Calculated properties

Crystal & System & Functional & Remark & Result \\
\hline
bare W(110) & reaction Mo(cht)(CO)3 → C10H7MoO3* + H* (by C-H scission; Mo(cht)(CO)3 = tricarbonyl(cycloheptatriene)molybdenum) at a full inhibitor layer of butanal (bound by butanal → C4H7O* + ½ H2; 4.0 per nm²), 1.48 nm² cell, gas at 10 Pa & transition-state theory on rev-vdW-DF2//r2SCAN+rVV10 & not checked against measurements; with estimated vibrations & log10 of the rate constant of the reaction from the adsorbed state in s⁻¹ (250 °C) -13.6 \\
amorphous HfO$_2$ surface bearing 6.7 OH groups per nm² & reaction SiMe2(nOct)(NMe2) → SiMe2(nOct)* + NMe2* (SiMe2(nOct)(NMe2) = (dimethylamino)dimethyl(octyl)silane), 2.39 nm² cell, gas at 10 Pa & transition-state theory on ωB97M-V//r2SCAN+rVV10 & r2SCAN+rVV10 missed its lab check on sticking probabilities; includes a rearrangement of the surface; one patch of a glass that a learned potential made; with estimated vibrations & log10 of the rate constant of the reaction from the adsorbed state in s⁻¹ (250 °C) -4.6 \\
amorphous Si$_2$N$_2$O (1.7 NH$_2$/nm², 3.4 OH/nm², 3.4 NH/nm²) & reaction Ru(PhEt)(Et-chd) → Ru(PhEt)* + Et-chd (Ru(PhEt)(Et-chd) = (1-ethyl-1,4-cyclohexadiene)(ethylbenzene)ruthenium), 1.18 nm² cell, gas at 10 Pa & transition-state theory on optB88-vdW//r2SCAN+rVV10 & r2SCAN+rVV10 missed its lab check on sticking probabilities; a lower path may exist; an upper limit; from a constrained structure, not a true saddle; its edge-sharing tetrahedra may be unusually reactive; one patch of a glass that a learned potential made; the slab has a lower form; with estimated vibrations & log10 of the rate constant of the reaction from the adsorbed state in s⁻¹ (250 °C) -11.7 \\
bare Co(0001) & reaction [C2H5O]* + MoCl5 → Cl* + [C2H5O]MoCl4* at a full inhibitor layer of ethanol (bound by EtOH → C2H5O* + ½ H2; 5.4 per nm²), 1.47 nm² cell, gas at 10 Pa & transition-state theory on rev-vdW-DF2//r2SCAN+rVV10 & not checked against measurements; from a constrained structure, not a true saddle; its electronic state is in doubt; the adsorbed precursor is ionized, so this holds only at about one per cell; the rate leaves out the wait in a deeper state, so may be far too fast; the top may be a constrained point on the way into the layer; with estimated vibrations & log10 of the rate constant of the reaction from the adsorbed state in s⁻¹ (400 °C) 7.7 \\
amorphous Al2O3 with 7.2 OH per nm² & reaction SiPh(OMe)3 → SiPh(OMe)2* + OMe* (with one of the surface's OH pulled off it and onto the Si, so that the unit has no bond to the surface; SiPh(OMe)3 = trimethoxy(phenyl)silane), 2.22 nm² cell, gas at 10 Pa & transition-state theory on ωB97M-V//r2SCAN+rVV10 & r2SCAN+rVV10 missed its lab check on sticking probabilities; a higher saddle may lie on the way; one patch of a glass that a learned potential made; the slab has a lower form; with estimated vibrations & log10 of the rate constant of the reaction from the adsorbed state in s⁻¹ (250 °C) 1.2 \\
bare Ru(0001) & reaction Si(OH)(OtBu)3 → C12H27O4Si* + H* (by O-H scission; Si(OH)(OtBu)3 = tris(tert-butoxy)(hydroxy)silane) at a full inhibitor layer of (dimethylamino)trimethylsilane (bound by SiMe3(NMe2) → SiC5H14N* + ½ H2; 1.9 per nm²), less one molecule per cell,, 1.57 nm² cell, gas at 10 Pa & transition-state theory on optB88-vdW//r2SCAN+rVV10 & not checked against measurements; an unconfirmed saddle; with estimated vibrations & log10 of the rate constant of the reaction from the adsorbed state in s⁻¹ (250 °C) 11.2; log10 of the reverse rate constant in s⁻¹ (250 °C) 8.8; log10 of the reaction probability per collision (250 °C) 0.0 \\
bare Cu(111) & reaction [C4H9S]* + SiH2(NEt2)2 → NEt2* + [C4H9S]SiH2(NEt2) (SiH2(NEt2)2 = bis(diethylamino)silane) at a full inhibitor layer of butanethiol (bound by BuSH → C4H9S* + ½ H2; 6.1 per nm²), 1.48 nm² cell, gas at 10 Pa & transition-state theory on rev-vdW-DF2//r2SCAN+rVV10 & not checked against measurements; a surface atom is drawn up, over an unknown barrier; from a constrained structure, not a true saddle; with estimated vibrations & log10 of the rate constant of the reaction from the adsorbed state in s⁻¹ (250 °C) -18.1 \\
NH$_2$/NH-terminated amorphous Si$_3$N$_4$ (4.3 NH$_2$/nm², 4.3 NH/nm²) & reaction [C2H3O2]* + MoCp2H2 → H* + [C2H3O2]MoH(C5H5)2 (MoCp2H2 = bis(cyclopentadienyl)dihydridomolybdenum) at a full inhibitor layer of acetic acid (bound by AcOH + NH2* → C2H3O2* + NH3; 4.3 per nm²), 1.16 nm² cell, gas at 10 Pa & transition-state theory on optB88-vdW//r2SCAN+rVV10 & not checked against measurements; its edge-sharing tetrahedra may be unusually reactive; one patch of a glass that a learned potential made; the slab has a lower form; with estimated vibrations & log10 of the rate constant of the reaction from the adsorbed state in s⁻¹ (250 °C) -18.6 \\
2×1 reconstruction of Si(100) with one NH$_2$ and one H coadsorbed on each dimer and NH$_2$ at the same end of every dimer in a row & reaction Si-H* + Ru(tmm)(CO)3 → Si-Ru(CO)3(tmm·H)* (Ru(tmm)(CO)3 = tricarbonyl(trimethylenemethane)ruthenium), 1.18 nm² cell, gas at 10 Pa & transition-state theory on ωB97M-V//r2SCAN+rVV10 & r2SCAN+rVV10 missed its lab check on sticking probabilities; from a constrained structure, not a true saddle; with estimated vibrations & log10 of the rate constant of the reaction from the adsorbed state in s⁻¹ (250 °C) -8.2 \\
amorphous SiO$_2$ surface bearing 4.1 OH groups per nm² & reaction Si(OH)(OtBu)3 → C12H27O4Si* + H* (by O-H scission, and then H2O leaves to the gas; Si(OH)(OtBu)3 = tris(tert-butoxy)(hydroxy)silane) at a full inhibitor layer of (dimethylamino)trimethylsilane (bound by SiMe3(NMe2) + H* → SiC3H9* + C2H7N; 2.8 per nm²), 1.45 nm² cell, gas at 10 Pa & transition-state theory on ωB97M-V//r2SCAN+rVV10 & not checked against measurements; a higher saddle may lie on the way; an unconfirmed saddle; one patch of a glass that a learned potential made; the slab has a lower form; with estimated vibrations & log10 of the rate constant of the reaction from the adsorbed state in s⁻¹ (250 °C) -11.2 \\
amorphous WO$_3$ with an OH density of 4.1 nm⁻², as a model of native W oxide & reaction O-[C6H11]* + HfCl4 → O-HfCl3* + [C6H11]Cl at a full inhibitor layer of 3-hexyne (bound by hexyne + H* → C6H11*; 2.7 per nm²), less one molecule per cell,, 1.46 nm² cell, gas at 10 Pa & transition-state theory on rev-vdW-DF2//r2SCAN+rVV10 & not checked against measurements; from a constrained structure, not a true saddle; its electronic state is in doubt; one patch of a glass that a learned potential made; other bonds change too; with estimated vibrations & log10 of the rate constant of the reaction from the adsorbed state in s⁻¹ (250 °C) -12.3 \\
AlN(0001), with NH2 on three in four of the top Al atoms and NH3 on the rest, carrying the product of Mo(cht)(CO)3 → Mo(cht)(CO)2* + CO & reaction Mo(cht)(CO)2* + H2 → MoH(CO)2(cht·H)* (and then MoC9H10O2 leaves to the gas), 1.00 nm² cell, gas at 10 Pa & transition-state theory on rev-vdW-DF2//r2SCAN+rVV10 & not checked against measurements; the polar slab has an unscreened field & log10 of the rate constant of the reaction from the adsorbed state in s⁻¹ (250 °C) -3.9 \\
bare cubic TaN(100), distorted & reaction HfCl4 → HfCl3* + Cl* at a full inhibitor layer of acetic acid (bound by AcOH → C2H3O2* + ½ H2; 5.2 per nm²), 1.54 nm² cell, gas at 10 Pa & transition-state theory on rev-vdW-DF2//r2SCAN+rVV10 & not checked against measurements; its electronic state is in doubt; the ideal slab's distortion is peculiar to this cell; with estimated vibrations & log10 of the rate constant of the reaction from the adsorbed state in s⁻¹ (250 °C) -8.5 \\
clean TiN(100) & reaction [C6H5N]H* + WF6 → [C6H5N]WF5* + HF at a full inhibitor layer of aniline (bound by aniline → C6H6N* + ½ H2; 4.5 per nm²), less one molecule per cell,, 1.78 nm² cell, gas at 10 Pa & transition-state theory on optB88-vdW//r2SCAN+rVV10 & not checked against measurements; from a constrained structure, not a true saddle; the adsorbed precursor is ionized, so this holds only at about one per cell; the top may be a constrained point on the way into the layer; with estimated vibrations & log10 of the rate constant of the reaction from the adsorbed state in s⁻¹ (400 °C) 8.2 \\
amorphous TiO2 with 4.1 OH per nm², carrying the product of O-H* + Mo(PhEt)2 → O-Mo(PhEt)(PhEt·H)* & reaction Mo(PhEt)(PhEt·H)* + H2 → Mo(PhEt·H)(H2)* + PhEt (with the co-reactant's H-H bond parted), 1.46 nm² cell, gas at 10 Pa & transition-state theory on optB88-vdW//r2SCAN+rVV10 & not checked against measurements; a higher saddle may lie on the way; a lower path may exist; an unconfirmed saddle; from a constrained structure, not a true saddle; its electronic state is in doubt; one patch of a glass that a learned potential made; the precursor's own reaction is doubtful & log10 of the rate constant of the reaction from the adsorbed state in s⁻¹ (250 °C) -1.7 \\
OH-terminated wz-CoO(0001), 5.7 bridge-bonded OH per nm², a model for cobalt's native oxide & reaction MoO2Cl2 → MoO2Cl* + Cl* at a full inhibitor layer of acetylacetone (enol) (bound by Hacac + OH* → C5H7O2* + H2O; 2.8 per nm²), 1.40 nm² cell, gas at 10 Pa & transition-state theory on rev-vdW-DF2//r2SCAN+rVV10 & not checked against measurements; a lower path may exist; from a constrained structure, not a true saddle; its electronic state is in doubt; the top may be a constrained point on the way into the layer; this method nearly closes the oxide's gap; with estimated vibrations & log10 of the rate constant of the reaction from the adsorbed state in s⁻¹ (400 °C) 0.0 \\
hexagonal La$_2$O$_3$(0001) surface with a hydroxyl density of 10.0 OH/nm² & reaction O-H* + MoCl5 → O-MoCl4* + HCl at a full inhibitor layer of butanethiol (bound by BuSH + OH* → C4H9S* + H2O; 5.8 per nm²), 1.20 nm² cell, gas at 10 Pa & transition-state theory on optB88-vdW//r2SCAN+rVV10 & not checked against measurements; from a constrained structure, not a true saddle; the slab has a lower form; the surface has many forms, and lower ones may exist; with estimated vibrations & log10 of the rate constant of the reaction from the adsorbed state in s⁻¹ (400 °C) -25.0 \\
clean NiAl(110) & reaction MoCl5 → MoCl4* + Cl* at a full inhibitor layer of butanethiol (bound by BuSH → C4H9S* + ½ H2; 6.5 per nm²), less one molecule per cell,, 0.92 nm² cell, gas at 10 Pa & transition-state theory on optB88-vdW//r2SCAN+rVV10 & not checked against measurements; each molecule is taken to wait as the bound ion; from a constrained structure, not a true saddle; the adsorbed precursor is ionized, so this holds only at about one per cell; the inhibitors move aside, over an unknown barrier; the reference layer relaxed to a lower form; the top may be a constrained point on the way into the layer; with estimated vibrations & log10 of the rate constant of the reaction from the adsorbed state in s⁻¹ (400 °C) -5.1 \\
bare Mo(110) surface & reaction Hf(MeCp)2Me2 → Hf(MeCp)2Me* + Me* (Hf(MeCp)2Me2 = dimethylbis(methylcyclopentadienyl)hafnium), 1.12 nm² cell, gas at 10 Pa & transition-state theory on rev-vdW-DF2//r2SCAN+rVV10 & this method missed its lab check on sticking probabilities; from a constrained structure, not a true saddle; the adsorbed molecule has a nearly broken bond; with estimated vibrations & log10 of the rate constant of the reaction from the adsorbed state in s⁻¹ (250 °C) 4.9 \\
hydroxylated monoclinic ZrO2(-111), with 4.5 bridging OH per nm², carrying the product of O-H* + Ru(PhEt)(Et-chd) → O-Ru(PhEt)(Et-chd·H)* & reaction Ru(PhEt)(Et-chd·H)* + H2 → Ru(Et-chd·H)(H2)* + PhEt (with further changes of bonds, with the co-reactant's H-H bond parted), 1.33 nm² cell, gas at 10 Pa & transition-state theory on HSE06-D3(BJ)//r2SCAN+rVV10 & not checked against measurements; a lower path may exist; an unconfirmed saddle; other bonds change too; the saddle may be that of another motion; with estimated vibrations & log10 of the rate constant of the reaction from the adsorbed state in s⁻¹ (250 °C) -0.1 \\
amorphous MoO3 with 4.1 OH per nm² (a model of molybdenum's native oxide) & reaction O-[C3H9Si]* + MoCl5 → O-MoCl4* + [C3H9Si]Cl at a full inhibitor layer of (dimethylamino)trimethylsilane (bound by SiMe3(NMe2) + H* → SiC3H9* + C2H7N; 2.7 per nm²), 1.46 nm² cell, gas at 10 Pa & transition-state theory on HSE06-D3(BJ)//r2SCAN+rVV10 & not checked against measurements; an unconfirmed saddle; one patch of a glass that a learned potential made; with estimated vibrations & log10 of the rate constant of the reaction from the adsorbed state in s⁻¹ (400 °C) -4.7 \\